We ran BLYP on the (010) face of FrLi2As (Pmmn, #59) (thickness t = 14.1 Å) and found that its surface energy γ is 0.19 J/m2.